First-principles data

Q: What does r2SCAN+rVV10//rev-vdW-DF2 give for solid In(C6H14PSe2)3 (C6H14PSe2 has SMILES CC(C)P(=[Se])([Se-])C(C)C) (molecular crystal, space group P21/c, 4 formula units per primitive cell, hypothetical packing copied from the Ga analogue) (remark: the same calculation in rev-vdW-DF2 missed its lab check on differences between like compounds)?
A: The vibrationless sublimation energy Δ<sub>sub</sub>E at 0 K is 180.2 kJ mol⁻¹ and the Δ<sub>sub</sub>H at 298 K (approximated by static Δ<sub>sub</sub>E − 2RT) is 175.2 kJ mol⁻¹.

Q: What does r2SCAN-D4//ωB97X-D3(BJ) give for an intermediate of the gas-phase ligand exchange MoH2Cp2 + AlCl3 → MoH2CpCl + AlCpCl2 (singlet, with both the old and the new bonds) (remark: not checked against measurements)?
A: The enthalpy relative to the separated reactants at 298 K is 23.2 kJ mol⁻¹.

Q: What does HSE06 hybrid DFT give for interstitial O in HfZrO4 (Pc) (polar orthorhombic phase, Hf and Zr in alternate (001) planes, charge -1, spin 1/2, about C1 symmetry, nucleus: Zr with 8 O at 2.07 to 2.51 Å, 2.11 Å from the atom with the most spin) (remark: this charge is never the stable one; the isotropic part is numerically unsure by about 3 MHz; the isotropic part lacks core polarization)?
A: The smallest-magnitude principal value of the ⁹¹Zr hyperfine tensor is 13.3 MHz, the intermediate-magnitude principal value of the ⁹¹Zr hyperfine tensor is 15.7 MHz and the ⁹¹Zr hyperfine interaction tensor eigenvalue of greatest magnitude is 15.9 MHz.

Q: What does scalar-relativistic r2SCAN give for the Se–Hg pair (neutral atoms, isolated) (lowest electronic state found, spin-unrestricted) (remark: spin-contaminated, so the true ground state's may differ)?
A: The N<sub>α</sub> − N<sub>β</sub> at R = 0.35 Å is 0.00, the N<sub>α</sub> − N<sub>β</sub> at R = 0.6 Å is 0.00 and the N<sub>α</sub> − N<sub>β</sub> at R = 0.7 Å is 0.00.

Task: estimate the r2SCAN on r2SCAN+rVV10 geometries result for an I atom (bonded to 2 Ni and Al of the surface) of reacted HI (split into I (on Al and Ni) and H (on Ni)) on NiAl(110) (clean surface) (coverage 1.08 per nm²) (remark: other products may be lower).
Answer: ground-state partial charge on I from Bader analysis -0.43 e, net Bader charge of the core-ionized iodine atom, core-hole charge included -0.05 e and core-hole-induced increase in the adsorbate's Bader electron count (overestimates CT) 0.62

Task: estimate the transition-state theory on r2SCAN+rVV10 with PBEsol's prefactor result for a single Cu adatom on 1.5% biaxially tensile-strained Rh(111) (remark: not checked against measurements; the slab's magnetism may be an artefact).
Answer: single-path hopping rate in the most favorable direction at 25 °C 1.6e+10 s⁻¹ and single-path hopping rate in the most favorable direction at 100 °C 4.2e+10 s⁻¹

Task: estimate the r2SCAN+rVV10//rev-vdW-DF2 result for the splitting of adsorbed SiCl<sub>3</sub>I into adsorbed SiCl<sub>2</sub>I and one chlorine adatom on the silicon-terminated (210) face of HfSi (axis lengths b < c < a) (remark: not checked against measurements; an adsorbate has partly split).
Answer: ΔE<sub>rxn</sub> (species adsorbed separately) -1.07 eV

Task: estimate the DD-PBE0 result for interstitial H in amorphous In-Ga oxide (In:Ga = 2:1) (mean over samples) (remark: a learned potential made the glass; the activation energy is too high, to judge by measurements).
Answer: long-range E<sub>m</sub> from the lowest-energy site in the +1 charge state 1.39 eV

Q: What does a collision-limit estimate on ωB97M(2)//PBE0-D3(BJ) give for the gas-phase reaction [Ga(OtBu)]2 → 2 Ga(OtBu) (remark: not checked against measurements)?
A: The upper bound on log10(k∞/s⁻¹) at 200 °C is 7.5, the upper bound on log10(k∞/s⁻¹) at 300 °C is 9.6 and the upper bound on log10(k∞/s⁻¹) at 400 °C is 11.1.

Q: What does HSE06 hybrid DFT give for an O vacancy with added H near the HfO<sub>2</sub>/Si(001) interface (0.3 Å into the amorphous HfO2 from interface 1, the upper (001) face of Si against HfO2) (remark: one site in one model; the defect moves or rebonds away from this site; a nearby site is lower; not checked against measurements)?
A: The E<sub>bind</sub> of H (isolated-atom reference, positive = stable against loss of the atom), same charge 0 with and without the atom is 1.38 eV.

Q: What does r2SCAN meta-GGA give for a Zn atom (bonded to 4 O; 3.82 Å from the defect) at interstitial H (charge -1; as a hydroxyl; nearest metals Zn at 2.3 Å, Zn at 2.4 Å, Zn at 2.5 Å, In at 2.8 Å and Zn at 3.0 Å) in a-In-Zn-O (cation ratio In:Zn = 1:2) (remark: not checked against measurements; a learned potential made the glass; metals trap two of the electrons, and in HSE06 such forms are almost never as stable as charge +1; without the cell's charged background, about 0.2 eV higher per unit of positive charge; with the core hole its sign may differ)?
A: The initial-state ΔBE(Zn 1s) vs. the Zn mean in the defect-free film is -0.14 eV and the ΔE<sub>B</sub>(Zn 1s, initial state) with respect to the same site in the defect-free cell is -0.26 eV.

Q: What does harmonic transition-state theory on optB88-vdW//rev-vdW-DF2 give for the reaction Si2* → 2 Si* on Ni/Si-terminated NiSi(111) (remark: the same calculation in rev-vdW-DF2 missed its lab check on barriers; the barrier may be far too high, as the path may not begin at the reactant's lowest pose)?
A: The log10 k<sub>b</sub> (s⁻¹ per site, unit coverages) at 300 °C is 3.1.

Task: estimate the HISS result for a Si dangling bond (backed by two Si and one Ge) with P in place of the Si near the interface of HfO2/SiO2 on Si0.75Ge0.25(001) strained to Si (0.5 Å into the Si0.75Ge0.25 from interface 1, the upper (001) face of Si0.75Ge0.25 against SiO2) (remark: one site in one model; not checked against measurements).
Answer: passivation reaction energy (negative if exothermic) exchanging atoms with black P and Si (Fermi level at mid-gap of Si0.75Ge0.25) -1.26 eV

Q: What does HSE06+rVV10 on r2SCAN+rVV10 geometries give for 1H-MoS<sub>2</sub> monolayer, free-standing, with one top-side S point vacancy and one Cs atom (where it lands from above, in a periodic sheet of 80 atoms)?
A: The HOMO energy relative to the vacuum level on the atom's side is -4.87 eV and the lowest unoccupied level relative to vacuum on the atom side is -3.65 eV.

Q: What does r2SCAN+rVV10//rev-vdW-DF2 give for NH<sub>2</sub> on Mo(110) (1.12 nm² cell)?
A: The adsorbate formation energy averaged over the layer, 10.7 nm⁻², with chemical potentials set by NH<sub>3</sub>(g) and H<sub>2</sub>(g) is -0.96 eV, the adsorbate formation energy averaged over the layer, 12.5 nm⁻², with chemical potentials set by NH<sub>3</sub>(g) and H<sub>2</sub>(g) is -0.80 eV and the adsorbate formation energy averaged over the layer, 14.3 nm⁻², with chemical potentials set by NH<sub>3</sub>(g) and H<sub>2</sub>(g) is -0.61 eV.

Task: estimate the HSE06+rVV10 on r2SCAN+rVV10 geometries result for single K atom on freestanding pristine monolayer 1H-WS<sub>2</sub> (remark: not checked against measurements).
Answer: penetration barrier through the sheet from the landing site 11.51 eV

Task: estimate the r2SCAN+rVV10//rev-vdW-DF2 result for the (100) surface of ScSi (Cmcm) (axes: 4.0 × 9.9 × 3.7 Å) (remark: not checked against measurements).
Answer: workfunction 3.83 eV

Q: What does LAK + Landauer transport give for the MnP-type NiSi(010) / 4 atomic planes of bcc Mo(110) / MnP-type NiSi(010) junction (listed from the bottom up, matched at 3:13:3 surface cells, strained by up to 3.3%, each crystal's close-packed rows turned from the last one's by 1° then 1°) (remark: the same calculation in r2SCAN missed its lab check on sharp joins of pure metals; an idealized interface; a lower structure may exist)?
A: The RA product is 2.96 fΩ m², the mean electron reflectivity is 63.1 % and the conductance per area from the Landauer formula is 0.2131 ×10¹⁵ S/m².

Q: What does rev-vdW-DF2 give for the CH<sub>3</sub>CH(CH<sub>3</sub>)O adsorbate layer on the mixed Si–Ti termination of C54 TiSi<sub>2</sub>(131) (axis convention a < b < c) (1.11 nm² cell) (remark: not checked against measurements)?
A: The coverage-dependent average formation energy per adsorbate, θ = 0.9 nm⁻², relative to CH<sub>4</sub>, H<sub>2</sub>O and H<sub>2</sub> in the gas phase is 0.16 eV, the coverage-dependent average formation energy per adsorbate, θ = 1.8 nm⁻², relative to CH<sub>4</sub>, H<sub>2</sub>O and H<sub>2</sub> in the gas phase is 0.13 eV, the coverage-dependent average formation energy per adsorbate, θ = 2.7 nm⁻², relative to CH<sub>4</sub>, H<sub>2</sub>O and H<sub>2</sub> in the gas phase is 0.10 eV, the coverage-dependent average formation energy per adsorbate, θ = 3.6 nm⁻², relative to CH<sub>4</sub>, H<sub>2</sub>O and H<sub>2</sub> in the gas phase is 0.28 eV, the coverage-dependent average formation energy per adsorbate, θ = 4.5 nm⁻², relative to CH<sub>4</sub>, H<sub>2</sub>O and H<sub>2</sub> in the gas phase is 0.49 eV and the coverage-dependent average formation energy per adsorbate, θ = 5.4 nm⁻², relative to CH<sub>4</sub>, H<sub>2</sub>O and H<sub>2</sub> in the gas phase is 0.83 eV.

Task: estimate the ωB97M-V//r2SCAN+rVV10 result for the reaction Hf(NMe2)4 → Hf(NMe2)3* + NMe2* (dissociative adsorption) on AlN(10-10) surface, no adsorbates or surface termination groups (0.93 nm² cell) (remark: r2SCAN+rVV10 missed its lab check on barriers; a barrierless path may exist; a higher saddle may lie on the way; a lower path may exist; crowded by its periodic images; the saddle covers only a later part of the step).
Answer: E<sub>act</sub>, measured from the start of the reaction coordinate 0.32 eV, TS energy vs. separated reactants -5.52 eV and energy barrier of the reverse step 0.18 eV

Q: What does r2SCAN-D4//ωB97X-D3(BJ) give for the GaH(NH<sub>2</sub>)⁺ + H + 2e⁻ channel in electron ionization of gaseous GaH<sub>2</sub>(NH<sub>2</sub>) (remark: not checked against measurements)?
A: The reaction threshold energy from thermochemistry at 0 K is 10.29 eV.

Q: What does HSE06 on r2SCAN geometries give for an O atom (bonded to 3 Ga; 3.67 Å from the defect) at an O vacancy holding one H (charge +1; as H on metal; the missing O was bonded to 3 Ga; nearest metals Ga at 1.7 Å, Ga at 2.0 Å, Ga at 2.0 Å, Ga at 2.9 Å and Ga at 3.1 Å) in Ga<sub>2</sub>O<sub>3</sub> in the amorphous state (remark: such values missed their lab check; a learned potential made the glass; the sign means little, as η is near 1)?
A: The ¹⁷O quadrupolar coupling constant C_Q is -2.88 MHz.

Q: What does r2SCAN meta-GGA give for amorphous gallium zinc oxide (1:5 Ga:Zn) with one O replaced by N (at an O site originally bonded to Zn at 1.82 Å, Zn at 2.05 Å, Zn at 2.12 Å, Zn at 2.18 Å, Fermi level at the conduction band minimum, against ½N2 and ½O2) (remark: a learned potential made the glass; not checked against measurements, and a related check on crystals missed; a single hole may be bound too weakly; one site in one model)?
A: The formation energy in charge state 0 is 4.33 eV.

Q: What does transition-state theory on optB88-vdW//r2SCAN+rVV10 give for the reaction O-H* + Ru(dmpd)2 → O-Ru(dmpd)* + Hdmpd (Ru(dmpd)2 = bis(2,4-dimethylpentadienyl)ruthenium) at a full inhibitor layer of (dimethylamino)trimethylsilane (bound by SiMe3(NMe2) + H* → SiC3H9* + C2H7N; 2.8 per nm²), less one molecule per cell, on amorphous SiO<sub>2</sub> with 4.1 OH/nm² (1.45 nm² cell, gas at 10 Pa) (remark: not checked against measurements; one patch of a glass that a learned potential made; the slab has a lower form; with estimated vibrations)?
A: The lg(r<sub>net</sub> / s⁻¹) per site, competing pathways excluded, T = 150 °C is -5.0, the lg(r<sub>net</sub> / s⁻¹) per site, competing pathways excluded, T = 250 °C is -4.3 and the lg(r<sub>net</sub> / s⁻¹) per site, competing pathways excluded, T = 350 °C is -3.8.